- Nb<sub>2</sub>VAu (space group Ama2), on the lattice of Nb2VRh: r2SCAN meta-GGA density of states within about 0.2 eV of the Fermi level 0.887 states/eV per atom, spin polarisation near the Fermi level 33.97 %, largest spin moment on one atom 1.174 μB
- TiNb<sub>2</sub> (space group Fd-3m): TPSS density of states within about 0.2 eV of the Fermi level 2.073 states/eV per atom
- MgCd3O4 (space group I4/mmm): rev-vdW-DF2 density of states within about 0.2 eV of the Fermi level 0.084 states/eV per atom
- Ca<sub>3</sub>NiAl<sub>3</sub>Si<sub>2</sub> (space group P-62m): HSE06 hybrid DFT (remark: doubtful) density of states within about 0.2 eV of the Fermi level 0.358 states/eV per atom
- Rh<sub>2</sub>AgIn<sub>3</sub> (space group P4/mmm): DFT-LDA density of states within about 0.2 eV of the Fermi level 0.440 states/eV per atom
- Mo4AlGeC2 (space group P-6m2): HSE06 hybrid DFT density of states within about 0.2 eV of the Fermi level 0.414 states/eV per atom
- ScHfAl (space group P4/nmm), on the lattice of ScHfSn: DFT (PBEsol) density of states within about 0.2 eV of the Fermi level 0.928 states/eV per atom, Drude plasma energy (mean over directions) 2.762 eV, Drude plasma energy (in the basal plane) 2.996 eV, Drude plasma energy (along c) 2.221 eV, resistivity times mean free path, ρλ (mean over directions) 18.32 10⁻¹⁶ Ω m², resistivity times mean free path, ρλ (in the basal plane) 16.03 10⁻¹⁶ Ω m²
- Pt3Ru3GeSi2 (space group P-62m): HSE06 hybrid DFT density of states within about 0.2 eV of the Fermi level 0.538 states/eV per atom
- La2NiCu (space group Amm2): r2SCAN meta-GGA density of states within about 0.2 eV of the Fermi level 0.936 states/eV per atom, mean Fermi velocity 3.331 10⁵ m/s
- rutile CrO<sub>2</sub> (space group P4<sub>2</sub>/mnm): r2SCAN meta-GGA (remark: not the ground state) density of states within about 0.2 eV of the Fermi level 0.375 states/eV per atom, largest spin moment on one atom 1.826 μB
- NbTi<sub>2</sub>SiC<sub>4</sub> (space group P3m1): r2SCAN+D3(BJ) density of states within about 0.2 eV of the Fermi level 0.435 states/eV per atom
- W<sub>4</sub>SiC<sub>2</sub>P (space group P-6m2): HSE06 hybrid DFT density of states within about 0.2 eV of the Fermi level 0.431 states/eV per atom
- Cd<sub>3</sub>Ga<sub>2</sub> (space group P-3m1), on the lattice of Ag3Ga2: WC (remark: doubtful) density of states within about 0.2 eV of the Fermi level 0.317 states/eV per atom
- ErIrSi<sub>3</sub> (space group I4mm): HSE06 hybrid DFT density of states within about 0.2 eV of the Fermi level 0.793 states/eV per atom, spin polarisation near the Fermi level -73.42 %, largest spin moment on one atom 2.464 μB
- Ga<sub>3</sub>AlAsBi<sub>3</sub> (space group Pmm2): TPSS density of states within about 0.2 eV of the Fermi level 0.052 states/eV per atom
- Ba2CoSbO6 (space group Fm-3m): r2SCAN-L (remark: not the ground state) density of states within about 0.2 eV of the Fermi level 0.578 states/eV per atom, spin polarisation near the Fermi level -93.71 %, largest spin moment on one atom 2.870 μB
- V<sub>2</sub>Ru<sub>3</sub>Zn (space group P4/mmm), -1.6% uniaxial strain along [001]: HSE06 hybrid DFT (remark: doubtful: the k-mesh, or the interpolation on it, may be too coarse) density of states within about 0.2 eV of the Fermi level 0.347 states/eV per atom
- Y<sub>2</sub>LuAlO (space group P4/mmm), at 10 GPa: vdW-DF2 density of states within about 0.2 eV of the Fermi level 0.572 states/eV per atom
- Y<sub>2</sub>ScNiCu<sub>2</sub>Al<sub>3</sub> (space group Amm2): HSE06 hybrid DFT density of states within about 0.2 eV of the Fermi level 0.575 states/eV per atom
- TaRu<sub>5</sub>Si<sub>4</sub> (space group P4/mmm), at 2 GPa: r2SCAN meta-GGA density of states within about 0.2 eV of the Fermi level 0.341 states/eV per atom
- Ta<sub>3</sub>Cu (space group Cmmm): r2SCAN meta-GGA density of states within about 0.2 eV of the Fermi level 0.854 states/eV per atom, mean Fermi velocity 4.254 10⁵ m/s, shear modulus (Hill average) 56.42 GPa, Young's modulus (Hill average) 154.2 GPa, Poisson's ratio (Hill average) 0.366, longitudinal speed of sound in a polycrystal 4.195 km/s
- In<sub>2</sub>Ga<sub>3</sub>P<sub>2</sub>Sb<sub>3</sub> (space group R3m), on the lattice of In2Ga3P2As3: WC density of states within about 0.2 eV of the Fermi level 0.064 states/eV per atom
- LaNi<sub>3</sub>Cu<sub>2</sub> (space group P6/mmm), -1.2% biaxial strain in the (0001) plane: DFT (PBEsol) density of states within about 0.2 eV of the Fermi level 0.578 states/eV per atom, energy relative to the unstrained cell 3.569 meV/atom, mean in-plane stress, positive in tension -3.381 GPa
- Mg3Rh2Cu (space group P4/mmm): r2SCAN meta-GGA density of states within about 0.2 eV of the Fermi level 0.322 states/eV per atom, Drude plasma energy (mean over directions) 5.404 eV, Drude plasma energy (in the basal plane) 5.235 eV, Drude plasma energy (along c) 5.729 eV, resistivity times mean free path, ρλ (mean over directions) 12.37 10⁻¹⁶ Ω m², resistivity times mean free path, ρλ (in the basal plane) 12.50 10⁻¹⁶ Ω m²
- rock-salt GaSb: PBEsol+SOC density of states within about 0.2 eV of the Fermi level 0.506 states/eV per atom, mean Fermi velocity 11.57 10⁵ m/s
- LaPtBi2 (space group P4/nmm): DFT-LDA density of states within about 0.2 eV of the Fermi level 0.678 states/eV per atom
- TaW2Mo (space group Immm), at 8 GPa: r2SCAN meta-GGA density of states within about 0.2 eV of the Fermi level 0.362 states/eV per atom, mean Fermi velocity 8.186 10⁵ m/s
- RuIn<sub>2</sub> (space group P4/mmm): DFT-LDA density of states within about 0.2 eV of the Fermi level 0.436 states/eV per atom, mean Fermi velocity 7.586 10⁵ m/s
- Hf5Pt3 (space group P-4m2): r2SCAN meta-GGA density of states within about 0.2 eV of the Fermi level 0.662 states/eV per atom
- Ca<sub>3</sub>Zn<sub>2</sub>Ga (space group P4/mmm), +1% biaxial strain in the (100) plane: MS-B86bl density of states within about 0.2 eV of the Fermi level 0.550 states/eV per atom, energy relative to the unstrained cell 1.391 meV/atom, mean in-plane stress, positive in tension 0.792 GPa
- TiNiGe (space group P4/nmm): DFT (PBEsol) density of states within about 0.2 eV of the Fermi level 0.497 states/eV per atom, shear modulus (Hill average) 82.58 GPa, Young's modulus (Hill average) 212.3 GPa, elastic constant C11 246.6 GPa, elastic constant C12 113.4 GPa, elastic constant C13 114.3 GPa
- GaIn3As4 (space group P-3m1), +3% shear strain between [1-100] and [0001]: v2-sregTM (remark: doubtful) density of states within about 0.2 eV of the Fermi level 0.387 states/eV per atom